Simulation summary

monoclinic hafnium dioxide, Al-Sc pair (Al_Hf–Sc_Hf), charge -1, spin 1/2, about C1 symmetry, nucleus: O with 1 Al at 1.87 Å, 1 Hf at 2.12 Å and 1 Sc at 2.76 Å, with the most spin by r2SCAN on HSE06 geometries (remark: this charge is never the stable one) → quadrupole coupling eQVzz/h of ¹⁷O -9.81 MHz, net spin on the atom (in its Voronoi cell) 0.591 electrons
bare α-quartz SiO2(0001) with a siloxane-bridged termination, one impact of a neutral 25 eV Ar atom, normal incidence, impact line 1.66 Å from a top O atom and 1.59 Å from another O atom 0.2 Å below the top, slab at 0 K by r2SCAN molecular dynamics (remark: one trajectory, not a mean) → kinetic energy of the atoms that stay (at the run's end, after 534 fs) 2.56 eV, gain in potential energy (at the run's end, after 534 fs) 4.93 eV, energy carried off by the damping that stands for the surrounding solid (at the run's end, after 534 fs) 17.86 eV